Crystal, Method, Remark, Vacuum work function of the separated metal slab [eV], Unrelaxed work of separation [J/m2]
Sb3Ta/a-HfO2 stack, r²SCAN, a learned potential made the glass, 4.45, 0.386
TiZr/a-HfO2 stack, r²SCAN, a learned potential made the glass, 3.51, 3.93
MgRu/a-Al2O3 stack, r²SCAN, a learned potential made the glass, 3.29, 1.77
NbTa/a-HfSiO4 stack, r²SCAN, a learned potential made the glass, 3.71, 2.15
BaPt/a-Al2O3 stack, r²SCAN, a learned potential made the glass, 2.19, 1.48